At the HSE06 level, the (100) surface of Ca2MgSe3 [Immm] (8.1 Å film) shows a surface energy per unit area of 0.77 J/m^2.

At the HISS+SOC level, the (110) surface of Zr3Au [P4/mmm] (4.5 Å film) shows an electron work function of 4.04 eV.

At the rVV10 level, Bi at the Te position (site 2 of 3) in ordered TiPtSe2.5Te1.5 [P3m1] (1 out of 9) shows an energy of substitution of 0.25 eV.

According to r2SCAN, the (110) surface of NiAl5 [P4/mmm] (5.9 Å film) has a mean nearest-neighbour (NN) spacing of 2.630 Å, a slab thickness between the outermost nuclei of 4.112 Å and a shortest nearest-neighbor distance of 2.374 Å.